HSE predicts that cobalt at the tantalum position (CoTa) (site 1 of 2) in BiTaO4 (space group P-1) (1 out of 4) has a cell length a of 5.497 Å, a b-axis lattice constant of 7.615 Å, a c of 7.691 Å, an average distance from the dopant site to its 6 nearest neighbors of 1.867 Å and a per-atom volume change ΔV/V_0 of -4.480 %.

r²SCAN predicts that titanium at the tantalum position (TiTa) (3-fold site) in Ta3AlC2 (space group P63/mmc) (1 out of 24) has a cell length a of 3.089 Å, a c of 19.15 Å, an average distance from the dopant site to its 3 nearest neighbors of 2.139 Å and a per-atom volume change ΔV/V_0 of -0.169 %.

r²SCAN predicts that cadmium at the indium position (CdIn) (site 1 of 5) in Ca3In12Sn (space group P4/mmm) (1 out of 24) has a cell length a of 4.665 Å, a c of 19.08 Å, an average distance from the dopant site to its 12 nearest neighbors of 3.289 Å and a per-atom volume change ΔV/V_0 of -0.387 %.

r²SCAN gives HfZrWIr (space group F-43m) a cell length a of 6.578 Å, a mass density of 15.07 g/cm3, an average nearest-neighbor distance of 2.848 Å and an avg. distance from W to its 8 NNs of 2.848 Å.

r²SCAN predicts that aluminum at the magnesium position (AlMg) in MgYCu (space group Pbcm) (1 out of 8) has a cell length a of 5.445 Å, a b-axis lattice constant of 8.146 Å, a c of 5.666 Å, an average distance from the dopant site to its 6 nearest neighbors of 2.771 Å and a per-atom volume change ΔV/V_0 of -1.373 %.

HSE predicts that Co substituting for Cu in Cu2Al2SSe3 (space group C2) (25% Co) has a cell length a of 12.16 Å, a b-axis lattice constant of 5.593 Å, a c of 5.553 Å, an average distance from the dopant site to its 4 nearest neighbors of 2.432 Å and a per-atom volume change ΔV/V_0 of 0.170 %.

r²SCAN predicts that fluorine at the oxygen position (FO) in LiNO3 (space group C2/c) (1 out of 18) has a cell length a of 8.050 Å, a b-axis lattice constant of 4.753 Å, a c of 5.671 Å, an average distance from the dopant atom to the nearest neighboring atom of 1.838 Å and a per-atom volume change ΔV/V_0 of 2.158 %.

r²SCAN gives Sr substituting for Ti in α-Ti (space group P63/mmc) (5.56% Sr) a cell length a of 2.984 Å, a c of 4.722 Å, an average distance from the dopant site to its 12 nearest neighbors of 3.069 Å and a per-atom volume change ΔV/V_0 of 5.169 %.

r²SCAN gives Ir3Pt2Pd (space group P-1) a cell length a of 2.746 Å, a b-axis lattice constant of 5.510 Å, a c of 6.128 Å, a mass density of 20.28 g/cm3, an average nearest-neighbor distance of 2.698 Å and an avg. distance from Pd to its 12 NNs of 2.759 Å.

r²SCAN predicts that double perovskite Sr2InSbO6 has a cell length a of 5.737 Å, a b-axis lattice constant of 5.753 Å and a c of 9.930 Å.

r²SCAN predicts that Zr2WSi2 (space group P4/mbm) has a cell length a of 6.698 Å, a c of 3.795 Å, a mass density of 8.240 g/cm3, an average nearest-neighbor distance of 2.562 Å and a shortest interatomic contact of 2.425 Å.

r²SCAN gives phosphorus at the selenium position (PSe) (next to 4 Cd) in Cd3Hg3S4Se2 (space group P3m1) (1 out of 6) a cell length a of 4.218 Å, a c of 20.83 Å, an average distance from the dopant site to its 4 nearest neighbors of 2.495 Å and a per-atom volume change ΔV/V_0 of -0.740 %.

r²SCAN gives arsenic at the antimony position (AsSb) in RaCdSbF (space group P4/nmm) (1 out of 8) a cell length a of 4.668 Å, a c of 9.977 Å, an average distance from the dopant site to its 4 nearest neighbors of 2.819 Å and a per-atom volume change ΔV/V_0 of -1.203 %.

r²SCAN+D3(BJ) gives C3Se2Cl4 (space group P21/m) a cell length a of 5.364 Å, a b-axis lattice constant of 8.588 Å and a c of 8.388 Å.

r²SCAN predicts that vanadium at the titanium position in HfTiIr4Zn2 (space group P4/mmm) (1 out of 4) has a cell length a of 4.313 Å, a c of 6.315 Å, an average distance from the dopant site to its 8 nearest neighbors of 2.600 Å and a per-atom volume change ΔV/V_0 of -0.306 %.

r²SCAN gives zinc at the rhodium position (ZnRh) in B2 RhAl (1 out of 32) a cell length a of 2.980 Å, an average distance from the dopant site to its 8 nearest neighbors of 2.605 Å and a per-atom volume change ΔV/V_0 of 0.282 %.

r²SCAN gives Co2In3 (space group P-3m1) a cell length a of 4.400 Å and a c of 5.315 Å.

r²SCAN gives Sr5BiAs2 (space group Fmmm) a cell length a of 12.16 Å, a b-axis lattice constant of 12.17 Å and a c of 14.89 Å.

r²SCAN gives cadmium at the gold position (CdAu) (site 1 of 3) in ordered Ba0.8Sr0.2Au (space group P4/mmm) (20% Cd doping) a cell length a of 3.987 Å, a c of 20.11 Å, an average distance from the dopant site to its 8 nearest neighbors of 3.629 Å and a per-atom volume change ΔV/V_0 of 3.434 %.

r²SCAN gives Ge9C (space group Cm) a cell length a of 12.76 Å, a b-axis lattice constant of 3.865 Å, a c of 9.456 Å, a mass density of 5.443 g/cm3, an average nearest-neighbor distance of 2.277 Å and a lattice angle β of the conventional cell of 119.4 °.

r²SCAN predicts that gold at the nickel position (AuNi) in RhNi2Zn3 (space group P4/mmm) (1 out of 8) has a cell length a of 2.959 Å, a c of 8.557 Å, an average distance from the dopant site to its 14 nearest neighbors of 2.738 Å and a per-atom volume change ΔV/V_0 of 2.770 %.

r²SCAN gives phosphorus at the tellurium position (PTe) (site 1 of 2) in Y8CuAs3Te4 (space group R-3m) (1 out of 8) a cell length a of 8.396 Å, a c of 20.80 Å, an average distance from the dopant site to its 6 nearest neighbors of 2.876 Å and a per-atom volume change ΔV/V_0 of -1.727 %.

r²SCAN gives Al3P2As (space group P-4m2) a cell length a of 3.922 Å and a c of 16.61 Å.

r²SCAN gives zirconium at the hafnium position (ZrHf) (10-fold site) in Hf4Ni3P8 (space group P-4m2) (25% Zr doping) a cell length a of 3.577 Å, a c of 17.42 Å, an average distance from the dopant site to its 10 nearest neighbors of 2.763 Å and a per-atom volume change ΔV/V_0 of 0.581 %.